With DFT (r2SCAN), we obtain for Y2CdP2Br2 (R3m) (+1.5% biaxial strain in the (0001) plane) a strain normal to the (0001) plane of -1.250 %.

Calculations on CdZnSSe (No. 156) (biaxially strained by +0.75% in the (0001) plane) with DFT (r2SCAN) yield a strain normal to the (0001) plane of -0.556 %.

With DFT-PBE, we obtain for GeSi3 (No. 156) (biaxially strained by -2.4% in the (0001) plane) a strain normal to the (0001) plane of 0.761 %.

With PBE+D3(BJ), we obtain for W2S3Se (No. 164) (biaxially strained by -1.2% in the (0001) plane) a strain normal to the (0001) plane of 0.402 %.